| Compound | Space group | System | Method | Remark | ΔE_sub [eV] |
|---|---|---|---|---|---|
| Pb3SnSe2Te2 | P4mm | In substituting for Sn, 1 in 4 | r2SCAN+SOC | doubtful: it includes the strain energy of another functional's geometry | -0.02 |
| MoN2 | P-6m2 | As substituting for N, 1 in 36 | hybrid DFT (HSE06) | - | 3.77 |
| RbLiZnO2 | C2/m | In substituting for Zn, 1 in 6 | SG4 | - | 1.31 |
| ordered Ta0.5Nb0.5Mo3 | #123 | W_Nb, 1-in-4 replacement | vdW-DF-cx | doubtful: it includes the strain energy of another functional's geometry | 0.21 |
| H2FePO5 | #15 | Ni_Fe, 1-in-4 replacement | r2SCAN+rVV10 | not the ground state; doubtful: the cell isn't fully relaxed | 1.72 |
| AcCN2F | #11 | Ge_C, 1-in-6 replacement | DFT (r2SCAN) | - | 3.42 |
| Sc3FeSi3 | #12 | Co_Fe, 1-in-6 replacement | DFT (r2SCAN) | - | -0.69 |
| Na4HF3 | #221 | Ca_Na (next to 4 F and 2 H), 1-in-16 replacement | DFT (r2SCAN) | doubtful | 1.62 |
| AgGaSe2 | #115 | Al_Ga, 1-in-8 replacement | DFT (r2SCAN) | - | -0.79 |
| CaAl2S4 | I422 | K substituting for Ca, 1 in 4 | DFT (r2SCAN) | - | 3.25 |
| Sr2Rh4InAs3 | #21 | Pt_Rh (site 2 of 3), 1-in-12 replacement | MACE-MPA-0 (machine-learned potential) | - | 0.25 |
| rock-salt SnSe | Fm-3m | Br substituting for Se, 1 in 16 | r2SCAN+rVV10 | doubtful: the cells may differ in a second way, such as a distortion that only some of them made, so their differences needn't come from the stated change | 0.14 |
| Pd5Au6 | #12 | Pt_Pd (next to 6 Au and 6 Pd), 1-in-15 replacement | DFT (PBEsol) | - | 0.11 |
| HfNb2C3 | #164 | Mo_Nb, 1-in-8 replacement | r2SCAN+SOC | - | 1.54 |
| Ti2AlC MAX phase | P63/mmc | Sb substituting for Ti, 1 in 16 | DFT (PBEsol) | - | 4.16 |
| PdCu4In | #216 | Mg_In, 1-in-4 replacement | PET-MAD-S 1.6 (machine-learned potential) | - | -0.46 |